Simulation summary

The reaction acetone → C3H5O* + H* (by C-H scission) on bare W(110) (1.13 nm² cell, gas at 10 Pa) was studied in transition-state theory on optB88-vdW//r2SCAN+rVV10 (remark: r2SCAN+rVV10 missed its lab check on sticking probabilities), where its log10(k_−1/s⁻¹) for the reverse step at 250 °C equals 4.4 and its base-10 logarithm of the reactive sticking coefficient, 250 °C equals 0.0. Zn_Si in beta-silicon nitride (charge -1, spin 1/2, about Cs symmetry, nucleus: N with 2 Si at 1.74 Å and 1 Zn at 1.99 Å, with the most spin) was studied in PBEsol on HSE06 geometries, where its ¹⁴N isotropic hyperfine coupling constant equals 15.7 MHz, its ¹⁴N dipolar HFCC A_dip (A∥ = A_iso + 2A_dip) equals 27.0 MHz, its ¹⁴N nuclear quadrupole coupling constant equals 2.96 MHz and its spin-up minus spin-down electron count in the atom's Voronoi cell equals 0.555 electrons. Li on Si's site in diamond cubic Si [Fd-3m] (charge -1, 2 unpaired electrons) was studied in r²SCAN (remark: rough, as its electronic state depends on the k-points; rough, as an atom is too loosely held to be harmonic), where its radial force constant of the shortest Li–Si pair equals 4.6 eV/Å² and its bond-stretching force constant between lithium and each of its 2nd to 4th closest silicon atoms equals 2.6 eV/Å². Within r2SCAN + T-matrix and Boltzmann transport, Cu on B's site in cubic BAs [F-43m] (charge -2, no free-carrier scattering, 1e20 defects/cm³) (remark: this method missed its lab check on dopants that give free carriers) is found to have a mode-averaged phonon-defect scattering rate at ν = 1.5 THz of 0.36 ns⁻¹, a mode-averaged phonon-defect scattering rate at ν = 2 THz of 1.5 ns⁻¹, a mode-averaged phonon-defect scattering rate at ν = 3 THz of 37 ns⁻¹, a mode-averaged phonon-defect scattering rate at ν = 4 THz of 120 ns⁻¹, a mode-averaged phonon-defect scattering rate at ν = 6 THz of 62 ns⁻¹ and a mode-averaged phonon-defect scattering rate at ν = 8 THz of 40 ns⁻¹. Within r2SCAN+rVV10//rev-vdW-DF2, the reaction Al(C2H5)2(dmap)* → Al(C2H5)2* + dmap* on Al/Ni-terminated NiAl(110) (dmap: 1-dimethylamino-2-propoxide) (remark: the same calculation in rev-vdW-DF2 missed its lab check) is found to have a forward barrier E_a,fwd, referenced to the adsorbed reactant of 0.90 eV and an E_TS − E(gas-phase reactant) of -0.96 eV. an O vacancy near the interface of amorphous HfO2 on amorphous InGaZn4O7 (5.1 Å into the amorphous InGaZn4O7 from interface 2, at a site bonded to 2 Ga + 2 Zn) was studied in r²SCAN (remark: one site in one model; shallow levels aren't counted; the defect moves or rebonds away from this site; a lower structure may be missing), where its Fermi-level-independent charge state in the band gap of amorphous InGaZn4O7 equals 2 e. Within detailed balance with unit sticking on RPBE//rev-vdW-DF2, atomic F adsorbed on Si-terminated C49-TiSi2(021) (axes a < c < b) (remark: the same calculation in rev-vdW-DF2 missed its lab check on binding energies) is found to have a log10 of the rate constant for desorption in s⁻¹ at 200 °C of -34.8, a log10 of the rate constant for desorption in s⁻¹ at 300 °C of -26.2 and a log10 of the rate constant for desorption in s⁻¹ at 400 °C of -20.1. Within r2SCAN+rVV10, Al adatom on free-standing monovacancy graphene (one C atom missing) (saddle-point geometry for through-sheet diffusion) is found to have a normal distance to the central plane of the 2D layer of 0.00 Å, a QTAIM charge of Al of 2.38 e, an atomic moment of aluminum by Hirshfeld analysis of 0.06 Bohr magnetons, a total spin moment of the cell of 1 Bohr magnetons, a minimum Al–C separation of 1.75 Å and an E_def of the sheet of 2.17 eV. Within r2SCAN+rVV10, the reaction Ge2H6(g) → GeH3* + GeH3* (dissociative adsorption; GeH3 goes to the Ge atom and GeH3 to the Si atom) at the two atoms of one dimer (bare Ge and bare Si) on Ge(001)-(2×1):H surface, apart from the reacting sites (2.56 nm² supercell) is found to have a ZPE(TS) − ZPE(adsorbed state) of -0.05 eV, a zero-point energy correction to the transition-state energy relative to the separated reactants of -0.03 eV and a change in the pre-reaction adsorption energy on including ZPE of 0.01 eV. Within r2SCAN on r2SCAN+rVV10 geometries, the adsorbed product of the step O-H* + Hf(NEtMe)4 → O-Hf(NEtMe)3* + HNEtMe on hydroxylated β-Ga2O3(010), with 5.8 terminal OH and 5.8 bridging OH per nm² (coverage 0.73 per nm²) (remark: the product may have lower forms) is found to have a ΔE_vac relative to the adsorbate-free surface of 0.11 eV. The reaction SiH2(NEt2)2 → SiH(NEt2)2* + H* (SiH2(NEt2)2 = bis(diethylamino)silane) at a full inhibitor layer of aniline (bound by aniline → C6H6N* + ½ H2; 1.9 per nm²) on bare Ru(0001) (1.57 nm² cell, gas at 10 Pa) was studied in transition-state theory on r2SCAN+rVV10 (remark: not checked against measurements; with estimated vibrations), where its k_B T² d ln k/dT for the reaction from the adsorbed state at 250 °C equals 0.06 eV, its log10 of the frequency factor for reaction of the adsorbed molecule in s⁻¹ at 250 °C equals 13.1, its log k (base 10, k in s⁻¹) for the surface reaction from the adsorbed state at 250 °C equals 12.4, its log10(k_−1/s⁻¹) for the reverse step at 250 °C equals 12.1 and its base-10 logarithm of the reactive sticking coefficient, 250 °C equals 0.0. the gas-phase dissociative ionization e⁻ + BBr3(OMe2) → BBr2(OMe2)⁺ + Br + 2 e⁻ was studied in ωB97M-V//ωB97X-D3(BJ) (remark: not checked against measurements), where its thermochemical onset at 0 K equals 9.31 eV. fluorine interstitial defect in a-In-Zn-O, In/Zn = 1/3 (site occupied as fluoride at defect charge -1, F shared by two Zn cations 1.96 and 2.05 Å away, electron chemical potential at the CBM, ½F2 reference state) was studied in HSE06 (remark: a learned potential made the glass; not checked against measurements; one site in one model), where its E_f (q = -1) equals -2.61 eV. Ge-doped m-ZrO2 (P21/c), 6.25 cat% Ge (in-plane lattice fixed to the polar phase's (001) plane at -2% biaxial strain, most stable orientation of this phase, one Zr30Ge2O64 special quasirandom structure) was studied in r²SCAN (remark: not checked against measurements), where its theoretical band gap (counting any defect levels) equals 3.93 eV. Within ωB97M-V//ωB97X-D3(BJ), the gas-phase dissociation toluene⁺ → CH2Ph + H⁺ (remark: not checked against measurements) is found to have a dissociation energy (T = 0 K) of 8.65 eV. Within r2SCAN ΔSCF on r2SCAN+rVV10 geometries, a Cl atom (bonded to Al and 2 Ru of the surface; one of 2 alike) of reacted SiCl4 (split into Cl2Si (on Ru) and 2 × Cl (on Al and Ru)) on clean (110) surface of RuAl (θ = 1.00 nm⁻²) (remark: its lab check passed, but had no case like this; other products may be lower) is found to have a Cl 2p3/2 binding energy (referenced to the Fermi level, calibrated to one measured line) of 198.87 eV. Within r2SCAN+rVV10, the reaction Si-CH3 + HF → Si-F + CH4 of one molecule with one Si-CH3 bond in a-SiCN:H with 39 at.% H (modeled as Si36N22C28H54) (transition-state geometry for breaking one typical 1.86 Å bond joining the target Si (neighbors: 3 N, 1 C) to the leaving C (neighbors: 3 H, 1 Si, angles to this bond 109°, 112° and 113°)) (remark: the glass is a bond-switching model) is found to have a partial-Hessian imaginary frequency (remaining host atoms fixed) of 773 cm⁻¹, a leaving-group distance d(Si–C_lg) at the attacked Si of 2.12 Å, a Si(attacked)–F(molecule) distance of 2.00 Å, a separation between the incoming molecule's F and the transferred H of 1.19 Å and a C(leaving)–H(transferred) distance of 1.33 Å. A C atom (in C12H14Hf; bonded to 3 C and Hf; one of 2 alike) of the adsorbed product of the step O-H* + O-Hf(MeCp)2(OMe)* → (O)2Hf(MeCp)2* + MeOH (earlier: Hf(MeCp)2Me(OMe) binds at O-H and loses Me as CH4) on amorphous SiO2 surface with OH at an areal density of 4.1 nm⁻² (θ = 0.69 nm⁻²) was studied in HSE06 ΔSCF on r2SCAN+rVV10 geometries (remark: not checked against measurements; one small patch, and a learned potential made the glass; the surface is metastable, as it has a lower form; the product may have lower forms), where its core-level C 1s binding-energy shift (relative to C bonded to 3 C and Hf in gaseous Hf(MeCp)2Me(OMe)) equals 0.36 eV. Ni6Mo2P3 [Pmmn] (r2SCAN-optimized geometry with lattice parameters a < c < b) was studied in HSE06 + Boltzmann transport with a constant mean free path (remark: the same calculation in r2SCAN missed its lab check), where its weak-field ordinary Hall coefficient at 295 K with the magnetic field along the a axis equals 5.06 ×10⁻¹⁰ m³/C, its ordinary R_H at 295 K (H ∥ b, low-field limit, negative if electron-like) equals 5.90 ×10⁻¹⁰ m³/C, its low-field ordinary Hall coefficient R_H at 295 K for B ∥ c equals 6.28 ×10⁻¹⁰ m³/C and its direction-averaged ordinary low-field Hall coefficient R_H at 295 K (negative for electrons) equals 5.74 ×10⁻¹⁰ m³/C. A surface Ti atom (bonded to 5 O, and to O of the adsorbate; 0.6 Å below the adsorbate-free surface's top heavy atom) beside intact adsorbed MoO2Cl2 on bare anatase-phase TiO2 (101) substrate (θ = 0.86 nm⁻²) was studied in r2SCAN ΔSCF on r2SCAN+rVV10 geometries (remark: its lab check passed, but had no case like this; partly dissociated, with a bond stretched by over 18%; less sure for a transition metal in a compound), where its ΔE_B(Ti 2p3/2) relative to the substrate line equals 0.05 eV, its ΔBE_initial(Ti 2p3/2) vs. substrate peak equals -0.08 eV and its final-state contribution to the Ti 2p3/2 core-level shift relative to the substrate peak equals 0.13 eV. the dissociation of SiCl2BrI into SiCl2Br and I in the gas phase was studied in r2SCAN-D4//ωB97X-D3(BJ) (remark: not checked against measurements), where its bond dissociation energy at 0 K equals 2.91 eV. Within r²SCAN, an O atom (neighbours In at 2.10 Å (which has 4 O), In at 2.12 Å (5 O), In at 2.16 Å (5 O); 2.36 Å from the defect) at interstitial H (charge 0; as H on metal; nearest metals In at 2.3 Å, Ga at 3.1 Å, In at 3.1 Å, Zn at 3.2 Å and In at 3.2 Å) in amorphous InGaZnO4 of low density (5.24 g/cm³) (remark: a learned potential made the glass; this form is never the stable one in HSE06) is found to have an integrated s spin density within the atom's PAW sphere of 0.003 electrons and an α minus β p-electron population in the atom's PAW sphere of 0.061 electrons. the Cl⁻ + VCl2I dissociation channel of isolated VCl3I⁻ was studied in ωB97M-V//ωB97X-D3(BJ) (remark: not checked against measurements; unsure, as CCSD(T) disagrees), where its dissociation energy (T = 0 K) equals 3.60 eV. a shorted capacitor of polar (Pca21) Hf0.5Zr0.5O2 (001) between Ti-ended TiN(111) electrodes (8 cation planes thick, ordered alloy, rock-salt TiN strained to fit the film, abrupt single-domain model, polarization counted from cubic fluorite, with 1/2 O removed for each outermost cation at its top interface, polarized away from the top interface) was studied in PBEsol with a finer k-mesh on r2SCAN+rVV10 geometries (remark: the same calculation in HSE06 missed its lab check; the film became distorted at an interface), where its electron Schottky barrier height with polarization pointing away from the interface equals 0.87 eV, its electron Schottky barrier height with polarization pointing toward the interface equals 0.43 eV, its E_F − E_V at the interface that the polarisation points away from equals 3.14 eV and its φ_Bp at the interface where P points from the film into the electrode equals 3.58 eV.